Formula & Symmetry & Theory & DOS within ~0.4 eV of E_F [states/eV per atom] \\
\hline
La3GeS2 & Immm & DFT-LDA & 0.393 \\
WSi2 (tungsten silicide) & Fmmm & HSE06 hybrid DFT & 0.065 \\